| Compound | Symmetry | Case | Functional | Theoretical Eg (direct) [eV] |
|---|---|---|---|---|
| Ge1 K1 Mg3 P4 Rb1 | P2 | uniaxial strain ε = +1.2% along [001] | DFT (LDA) | 1.165 |